Computed values

r²SCAN with a full core hole gives an O atom (neighbours Ga at 1.82 Å (which has 4 O), Zn at 2.04 Å (3 O), In at 2.10 Å (5 O); 2.38 Å from the defect) at an O vacancy (charge +2; the missing O was bonded to 2 In, 1 Ga and 1 Zn; nearest metals Zn at 1.8 Å, Ga at 2.5 Å, In at 2.6 Å, In at 2.7 Å and Zn at 3.5 Å) in In-Ga-Zn oxide (amorphous, 4:2:3 metal atomic ratio) (spectrum broadened by 1 eV, photon energies calibrated using the experimental ZnO peak) (remark: such values missed their lab check; a learned potential made the glass; the structure isn't a minimum in HSE06) a photon energy at which the O K-edge absorption cross section first reaches 0.25 Mb of 531.80 eV, a spectral centroid E_c of the oxygen K-edge absorption in the range 528 to 548 eV of 538.32 eV, a X-ray absorption peak energy E_p (O K edge, 1st of 3 peaks) of 533.4 eV, an O K-edge absorption peak energy (2nd of 3 peaks) of 537.5 eV and an O K-edge absorption peak energy (3rd of 3 peaks) of 540.8 eV.
PBEsol ΔSCF on r²SCAN+rVV10 geometries gives an O atom (in C6H17HfN2O2; bonded to H, O and Hf; donating an H bond to O) of the adsorbed product of the step O-Hf(NEtMe)3* + H2O2 → O-Hf(NEtMe)2(OOH)* + HNEtMe (earlier: Hf(NEtMe)4 binds at O-H and loses NEtMe as HNEtMe) on SiO₂(101) (α-cristobalite, single SiOH: 4.9 nm⁻²) (coverage = 0.61/nm2) (remark: its lab check passed, but had no case like this; the product may have lower forms; less sure, as electrons probably drifted into a level that the hole pulls down) an O 1s BE (vs. E_vac of the adsorbate-free surface, one-point calibration to experiment) of 538.91 eV and an O 1s CLS relative to the substrate component of 0.96 eV.
detailed balance with unit sticking on RPBE//rev-vdW-DF2 gives adsorbed C₂H₂ on Co(0001) (remark: the same calculation in rev-vdW-DF2 missed its lab check on binding energies) a log10(k_d/s⁻¹) for desorption at 200 °C of -4.8, a log10(k_d/s⁻¹) for desorption at 300 °C of -1.1 and a log10(k_d/s⁻¹) for desorption at 400 °C of 1.6.
PW6B95-D3(BJ)//ωB97X-D3(BJ) predicts that the product complex for the gas-phase ligand-exchange reaction NbCl₅ + Zn(C₂H₅)₂ → Nb(C₂H₅)Cl₄ + Zn(C₂H₅)Cl (S = 0) (remark: not checked against measurements) has an enthalpy relative to the separated reactants at 298 K of -119.9 kJ mol⁻¹.
ωB97M-V/SMD//B3LYP-D4 with 12 explicit outer waters predicts that the acid–base equilibrium [Al(HO₂)(H₂O)₅]²⁺ ⇌ H⁺ + [Al(HO₂)(OH)(H₂O)₄]⁺ in aqueous medium (ligand, in any protonation state: peroxide) (remark: this method missed its lab check; the method's mean absolute error on like measurements is 1.6 log units) has an acidity constant pK_a at 25 °C of 5.9 and a standard Gibbs free energy of reaction at 25 °C of 33.8 kJ mol⁻¹.
rev-vdW-DF2 gives solid Ga(C11H24NOS)3 (C11H24NOS has SMILES CCN(CC)CC([O-])CSC(C)(C)C) (molecular crystal, space group P-1, 2 formula units per primitive cell) (remark: this method missed its lab check on differences between like compounds; this functional's sublimation energies depend on the pseudopotentials) an electronic sublimation energy (no vibrational corrections) of 213.2 kJ mol⁻¹, a molar enthalpy of sublimation at T = 298 K, taken as the electronic sublimation energy minus 2RT of 208.2 kJ mol⁻¹, an energy cost of breaking up the lattice into free molecules without geometry relaxation of 225.1 kJ mol⁻¹ and a ΔE_relax (isolated molecule, crystal geometry → optimized geometry) of -11.9 kJ mol⁻¹.
rev-vdW-DF2//r²SCAN+rVV10 gives NiCp2 adsorbed on fluorinated monoclinic HfO2(-111), with 18.3 F per nm² (coverage 0.76 × 10¹⁴ cm⁻², molecular state) (remark: not checked against measurements; the surface is metastable, as it has a lower form; a bond of the surface opens) an adsorption energy, defined as E(adsorbate/surface) − E(surface) − E(free adsorbate) of -0.55 eV.
PBEsol ΔSCF on r²SCAN+rVV10 geometries predicts that a C atom (in C4H10Al; bonded to 2 H, C and Al; one of 2 alike) of reacted AlEt3 (split into C4H10Al (on O) and C2H5 (on Mo)) on (110) surface of molybdenum with a 2×1 superstructure of oxygen in threefold hollows at half-monolayer coverage (coverage = 0.89/nm2) (remark: its lab check passed, but had no case like this; other products may be lower) has a binding energy of the C 1s photoemission line (zero at the Fermi level, calibrated using one measured line) of 283.25 eV.
PBEsol gives wurtzite GaN with Lu on 16.7% of the cation sites ((0001) film at +1% biaxial strain, one quasi-random Ga40Lu8N48 cell, lowest unconstrained path found for polarization reversal in 48 formula units) (remark: not checked against measurements) a ferroelectric switching energy barrier of 89.4 meV per formula unit.
RPBE on rescaled rev-vdW-DF2 geometries gives carbon diffusion from below toward the Ta(110) surface (C coverage 1.6 nm⁻², lowest-energy subsurface site (depth ≤ 2.15 Å) → lowest-energy adsorption site) a ZPE-uncorrected overall barrier of 1.21 eV.
r²SCAN+rVV10 gives a polar o-phase (Pca21) Hf₀.₅Zr₀.₅O₂ (001) film with 6 layers of metal ions and vacuum on both sides (polar axis c, Hf and Zr in alternate planes, 1×2 cell, with 2 × (OH⁻ added on the positive face and H⁺ added on the negative face), doped with 1 Ti for Hf per 53 Å² cell, dopants in the outermost cation layer at the polarization's positive face) (remark: not checked against measurements) a ΔE_sol (host + rutile TiO₂ → doped host + monoclinic HfO₂) of -0.696 eV per Ti.
HSE06 gives hydrogen interstitial in melt-quenched amorphous InGaZnO₄ (270 K/ps) (remark: a learned potential made the glass; not checked against measurements; the RPA puts such levels lower in energy; some of its traps are shallow in r2SCAN, and may ionise in a larger cell) a site-to-site variation (standard deviation) of the +1/-1 defect level of 0.22 eV and a standard deviation of the (+1/-1) charge transition level over sites, after any downhill hop in each charge state of 0.21 eV.